Crystal  Space group  Functional  Remark  net magnetic moment μ [μB/atom]
Ni₂O₅P  I4₁/amd, tetragonal  r2SCAN+U  -  0.38
MoLuO₃  P6₃22, hexagonal  r2SCAN meta-GGA  -  0.00
VTi₂MgN₄  R3̄m, rhombohedral  DFT (PBEsol)  the magnetic order is undecided  0.00
CoYSi  P4/nmm, tetragonal  r2SCAN meta-GGA  -  0.00
In₅As₄P  P2₁, monoclinic  r2SCAN+rVV10  -  0.00
BeMn₆Ti₂Hf₂Si  P3̄m1, trigonal  r2SCAN meta-GGA  -  0.00
MnScAlSe4  P3m1  r2SCAN+rVV10  -  0.00
CPN₃  R3̄c, rhombohedral  r2SCAN+rVV10  -  0.00
PbIn2S4  Pnma  r2SCAN meta-GGA  -  0.00
Cr8B  P-4m2  r2SCAN meta-GGA  -  0.00
BiCuVO6  Pc  r2SCAN+rVV10  -  0.00
Mn₂Ge  Fm3̄m, cubic  r2SCAN meta-GGA  -  0.00
TiZn₂Te₄  P3, trigonal  r2SCAN+rVV10  the magnetic order is undecided  0.00
BePt₄Pd₆Co₄  I4/mmm, tetragonal  DFT (PBEsol)  the magnetic order is undecided  0.00
CoFeTi₂Si  Cm, monoclinic  r2SCAN meta-GGA  the magnetic order is undecided  0.41
Ba2Au  P4/nmm  r2SCAN meta-GGA  -  0.00